First-principles data

| compound | symmetry | system | functional | remark | result |
|---|---|---|---|---|---|
| Dy2Te5O13 | #2 | - | r2SCAN+rVV10 | - | density 6.47 g/cm³; energy above competing phases 7 meV/atom |
| MgSnAsP | I212121 | - | DFT-r2SCAN | - | electronic permittivity by r2SCAN 8.83 |
| NiGeSb | P21/c | - | r2SCAN+rVV10 | - | volume 18 Å³ per atom |
| VLiSiO4 | #63 | - | r2SCAN+U | - | net moment 0.0 μB per atom |
| Zn4CsP3 | #123 | temperature: 300 | Boltzmann equation in PET-MAD, on a structure that the potential relaxed and DFT didn't | - | mean lattice thermal conductivity at 300 K by the Boltzmann equation in a learned potential 1.61 W/(m K); lattice thermal conductivity in its best direction at 300 K by the Boltzmann equation in a learned potential 2.01 W/(m K); lattice thermal conductivity in its worst direction at 300 K by the Boltzmann equation in a learned potential 0.80 W/(m K); ratio of the best direction's lattice thermal conductivity to the worst's at 300 K by the Boltzmann equation in a learned potential 2.52; mean lattice thermal conductivity with one isotope of each element at 300 K by the Boltzmann equation in a learned potential 1.62 W/(m K); mean width of the phonons, as a share of their frequency, at 300 K by the Boltzmann equation in a learned potential 5.77 % |
| ErBiTe3 | R3m | - | r2SCAN+rVV10 | - | bulk modulus 31 GPa |
| InCu2Sr2 | #166 | - | r2SCAN+rVV10 | - | density 4.58 g/cm³; energy above competing phases 105 meV/atom; cohesive energy 3.12 eV/atom; states at Fermi level 0.58 per eV per atom |
| Nb16F | #123 | non-spin-polarized | DFT-r2SCAN | - | volume 18 Å³ per atom |
| AcLiS2 | #14 | (110)-oriented surface | r2SCAN+rVV10 | about 0.4 eV more on a face of like energy | semilocal electron affinity 2.25 eV; semilocal ionisation energy 4.82 eV |
| SnSi53 | #216 | - | DFT-HSE06 | - | volume 20 Å³ per atom |
| Sn3Pb3Y10 | #189 | face: (0 0 1) | DFT-r2SCAN | - | surface energy of the lowest termination of (001) 0.89 J/m² |
| Ag3PmTe3 | #148 | - | r2SCAN+rVV10 | 4f levels left out | calculated band gap 1.3 eV |